## cubic KSrRhH$_{6}$(1 1 0) [F-43m], 5.4 Å thick film
PET-OMat-S (machine-learned potential) results
γ$_{surf}$: 0.29 J m-2

## YTaN2O [Pmc21], (110) surface, 6.3 Å film
HSEsol results
remark: doubtful: it includes the strain energy of another functional's geometry
γ$_{surf}$: 1.50 J m-2

## tetragonal LaBiO$_{2}$Te(1 0 0) [I4mm], 4.0 Å thick film
MACE-MPA-0 (machine-learned potential) results
γ$_{surf}$: 0.62 J m-2

## tetragonal Ti$_{4}$RuPd(1 1 0) [P4/mmm], 4.3 Å thick film
PBEsol results
γ$_{surf}$: 2.21 J m-2

## PtSbSe [P3m1], (11-20) surface, 3.9 Å film
HSE06 results
remark: doubtful: it includes the strain energy of another functional's geometry
γ$_{surf}$: 0.51 J m-2

## tetragonal YIr$_{4}$Ga$_{6}$(0 0 1) [I-42m], 9.2 Å thick film
PET-OMAD-S (machine-learned potential) results
γ$_{surf}$: 1.86 J m-2

## orthorhombic ordered Cd$_{0.5}$Hg$_{0.5}$S$_{0.5}$Se$_{0.5}$(1 0 0) [Pmn2$_{1}$], 6.3 Å thick film
HISS results
remark: doubtful: it includes the strain energy of another functional's geometry
γ$_{surf}$: 0.29 J m-2

## CuZn2P2O8 [P-1], (001) surface, 6.1 Å film
r2SCAN results
γ$_{surf}$: 0.37 J m-2

## tetragonal Cs$_{2}$NbSeCl$_{5}$(1 0 0) [I4mm], 3.6 Å thick film
r2SCAN results
γ$_{surf}$: 0.13 J m-2

## tetragonal Hf$_{4}$AlP(1 0 0) [I422], 6.5 Å thick film
HSE06 results
remark: doubtful: it includes the strain energy of another functional's geometry
γ$_{surf}$: 2.51 J m-2

## tetragonal NbCu$_{2}$(1 0 0) [I4/mmm], 5.4 Å thick film
vdW-DF3-opt2 results
remark: doubtful: it includes the strain energy of another functional's geometry
γ$_{surf}$: 2.42 J m-2

## tetragonal Ca$_{4}$YIn$_{5}$(1 1 0) [P4/mmm], 8.0 Å thick film
PBEsol results
γ$_{surf}$: 0.80 J m-2

## Ti4AuInC2 [P-6m2], (11-20) surface, 4.6 Å film
PBEsol results
γ$_{surf}$: 2.30 J m-2

## tetragonal ordered Mg$_{0.8}$Zn$_{0.2}$Ag(1 1 0) [P4/mmm], 9.2 Å thick film
r²SCAN+SOC results
remark: doubtful: it includes the strain energy of another functional's geometry
γ$_{surf}$: 0.94 J m-2

## tetragonal ordered Hf$_{0.75}$Zr$_{0.25}$C(1 1 0) [P4/mmm], 11.6 Å thick film
PBEsol results
γ$_{surf}$: 1.93 J m-2

## hexagonal Au$_{7}$Cu$_{2}$(10-10) [P-62m], 13.3 Å thick film
r2SCAN results
γ$_{surf}$: 1.12 J m-2

## tetragonal La$_{2}$YNi(1 1 0) [P4mm], 4.9 Å thick film
vdW-DF results
remark: doubtful: it includes the strain energy of another functional's geometry
γ$_{surf}$: 0.85 J m-2

## YCo4Sn6 [I-42m], (001) surface, 13.9 Å film
HSE06 results
remark: doubtful: it includes the strain energy of another functional's geometry
γ$_{surf}$: 1.15 J m-2

## triclinic Mn$_{2}$Fe$_{5}$(0 0 1) [P-1], 12.3 Å thick film
PET-OMat-S (machine-learned potential) results
γ$_{surf}$: 2.57 J m-2

## monoclinic ordered Ge$_{0.75}$Si$_{0.25}$C(0 1 0) [Cm], 13.0 Å thick film
HSE06 results
remark: doubtful: it includes the strain energy of another functional's geometry
γ$_{surf}$: 1.03 J m-2

## tetragonal Mn$_{2}$CoAl(1 1 0) [P4mm], 8.0 Å thick film
r2SCAN results
γ$_{surf}$: 1.71 J m-2

## rhombohedral Ti$_{2}$Ni$_{3}$Cu$_{3}$(10-10) [R32], 5.9 Å thick film
EAM (force field) results
γ$_{surf}$: 1.57 J m-2

## tetragonal CaCuAl(1 0 0) [I4/mmm], 8.6 Å thick film
MACE-MPA-0 (machine-learned potential) results
γ$_{surf}$: 0.85 J m-2

## tetragonal HfTiNbSn(1 1 0) [P4mm], 4.9 Å thick film
PET-OMat-S (machine-learned potential) results
γ$_{surf}$: 1.42 J m-2